Computed values

Formula, Space group, Case, Theory, Remark, Result
B20 PtAl, P213, "Cr substituting for Al, 1 in 16", DFT (PBEsol), -, energy of substitution 2.45 eV
ordered WVS2.5Te1.5, Pm, -, r2SCAN meta-GGA, -, N(E) within ~0.4 eV of EF 0.500 states/eV per atom
Hf3GeO8, P2/m, "V_Hf× (site 2 of 2), simulation box of 24 atoms", r2SCAN+rVV10, -, total spin magnetic moment of the cell 4 μB; maximum local spin moment 0.726 μB
Ta2NbVN4, P-6m2, "O_N (next to 3 Ta and 3 V), site fraction 1/16", WC, -, calculated energy gap between occupied and unoccupied states 0.000 eV
ZrHfTa3Co, I4/mmm, -, HSE06 hybrid DFT, doubtful: it includes the strain energy of another functional's geometry, enthalpy of mixing ΔH_mix from the P4/mmm end members ZrHf4Co and ZrTa4Co 3.277 meV atom⁻¹
Rh2InSi, P4/mmm, "V_Rh×, 32 atoms per supercell, pure elements as reference", OFR2, doubtful: it includes the strain energy of another functional's geometry, formation enthalpy 1.61 eV
(10-10) Mg2Au4CuSn surface, R-3m, 5.3-Å-thick slab, vdW-DF2, -, electron work function 4.77 eV
(010) La2AgF8 surface, C2/m, 11.3-Å-thick slab, DFT (PBEsol), -, specific surface energy 0.38 J/m^2
(001) PdAu2Sn2 surface, C2/c, 6.6-Å-thick slab, rev-vdW-DF2, -, calculated energy gap 0.00 eV
FeCo3Si4, R3, "Si_Fe×, 32 atoms per supercell, pure elements as reference", DFT-LDA, doubtful: it includes the strain energy of another functional's geometry, formation enthalpy 2.32 eV
LaYAuSi3, Fmmm, "V_Y×, simulation box of 24 atoms", vdW-DF, -, N(E) within ~0.4 eV of EF 0.382 states/eV per atom
TiPtAu, I4mm, -, DFT-LDA, doubtful: it includes the strain energy of another functional's geometry, formation energy from the elements -0.74 eV atom⁻¹
Ag3Te2, P-421m, -, r2SCAN+SOC, doubtful: it includes the strain energy of another functional's geometry, formation energy from the elements -0.07 eV atom⁻¹
GaBN2, P3m1, "(11-20) surface, 7.2 Å film", HSE06 hybrid DFT, -, specific surface energy 0.58 J/m^2
Mn2Ga5, P4/mbm, "V substituting for Mn, 1 in 12", r2SCAN meta-GGA, -, energy of substitution -0.44 eV
RbAlS2, Ama2, "V_Al×, simulation box of 48 atoms", r2SCAN meta-GGA, -, total spin magnetic moment of the cell 1 μB; maximum local spin moment 0.175 μB
(10-11) Mo2Al surface, P-3m1, 8.8-Å-thick slab, EAM (force field), -, specific surface energy 2.24 J/m^2
ordered Cd0.5Hg0.125Zn0.375Se, P3m1, "Zn_Cd× (site 1 of 4), simulation box of 48 atoms", r2SCAN meta-GGA, -, mean outward relaxation of the nearest neighbours around the defect -0.162 Å; largest atomic shift in the host crystal 0.170 Å
Hf2TaSe3Te3, P3m1, "V_Hf× (next to 6 Te), 36 atoms per supercell, pure elements as reference", r2SCAN+D3(BJ)-ATM, doubtful: it includes the strain energy of another functional's geometry, formation enthalpy 4.51 eV
(110) LaCu2F6 surface, C2/m, 7.4-Å-thick slab, DFT (PBEsol), -, maximum local spin moment 0.465 μB
Zr8CN7, P4/mmm, "V_Zr× (site 2 of 4), 32 atoms per supercell, pure elements as reference", DFT (PBEsol), -, formation enthalpy 4.90 eV
Ga6PAs5, Cm, "(010) surface, 6.0 Å film", r2SCAN meta-GGA, -, IP 5.34 eV
Ba3La2Y2O9, R3, -, DFT (PBEsol), -, enthalpy of mixing ΔH_mix from the R3 end members Ba3Y4O9 and Ba3La4O9 -6.978 meV atom⁻¹
KAuTe2, P4/mbm, "(100) surface, 16.1 Å film", DFT (PBEsol), -, specific surface energy 0.15 J/m^2